First-principles data

| crystal | symmetry | case | theory | remark | result |
|---|---|---|---|---|---|
| fluorite-type purple plague | - | +0.5% uniaxial strain along [111] | DFT (r2SCAN) | - | lowest zone-centre optic mode frequency (negative when imaginary) 228.1 cm^-1 |
| Hf2Ti2C3N | R-3m | - | WC | - | N(E) within ~0.2 eV of E$_{F}$ 0.147 states/eV per atom |
| Fe2P-type barium chloride | - | - | PBE+D3 | without LO-TO splitting | highest phonon wavenumber at q = 0 (without LO–TO splitting) 216 cm^-1 |
| ordered Sn$_{0.5}$Ge$_{0.25}$Si$_{0.25}$O$_{2}$ | I-4 | - | rigid-ion Morse (force field) | - | stiffness matrix element C11 297.8 GPa; stiffness matrix element C12 320.1 GPa; stiffness matrix element C13 83.34 GPa; stiffness matrix element C33 161.3 GPa; stiffness matrix element C44 30.88 GPa |
| SbBN$_{2}$ | P-6m2 | - | rev-vdW-DF2 | - | N(E) within ~0.2 eV of E$_{F}$ 0.412 states/eV per atom; ⟨v$_{F}$⟩ 3.535 10⁵ m/s |
| Ge$_{5}$C$_{3}$ | Pm | - | GFN1-xTB (tight binding) | without LO-TO splitting | highest phonon wavenumber at q = 0 (without LO–TO splitting) 593 cm^-1 |
| B4 magnesium selenide | - | - | DFT (PBE) | without LO-TO splitting | highest phonon wavenumber at q = 0 (without LO–TO splitting) 283 cm^-1 |
| Fe$_{4}$Ti$_{4}$Ge$_{5}$Sn$_{2}$ | Fmm2 | - | DFT (PBE) | - | maximum site-projected spin moment 1.670 μB |